Calculations on the (O_i + O_i) complex in cubic Y2O3 in Ia-3, no. 206 (charge +1, spin 1/2, about C1 symmetry, nucleus: Y with 6 O at 2.16 to 2.32 Å, 2.3 Å from the atom with the most spin) with HSE (remark: the isotropic part lacks core polarization) yield a ⁸⁹Y hyperfine A-tensor eigenvalue of smallest magnitude of 2.65 MHz, a ⁸⁹Y hyperfine A-tensor eigenvalue of second-largest magnitude of 2.94 MHz and a ⁸⁹Y HFC principal value (largest in magnitude) of 3.16 MHz.